Simulation summary

monoclinic ordered Zr₀.₅Ti₀.₅Si (P2₁/m), +1.6% biaxial strain in the (001) plane, other dimensions held | MACE-MPA-0 (machine-learned potential) | strain energy per atom 8.993 meV atom⁻¹ | mean in-plane stress σ∥ (positive = tensile) 5.325 GPa
monoclinic Au₄P₃Pb₂Sb (Cm), +2% uniaxial strain along [100], other dimensions held | GGA-PBEsol (remark: doubtful) | strain energy per atom 4.545 meV atom⁻¹
rhombohedral C₂InV (R3m), +1.5% biaxial strain in the (11-20) plane | GGA-PBEsol | strain energy per atom 4.111 meV atom⁻¹ | mean in-plane stress σ∥ (positive = tensile) 3.450 GPa
trigonal Mo₄SSe₃Te₄ (P3m1), +0.8% biaxial strain in the (0001) plane | PET-OMat-S+D3(BJ) (machine-learned potential) | strain energy per atom 1.637 meV atom⁻¹ | mean in-plane stress σ∥ (positive = tensile) 1.476 GPa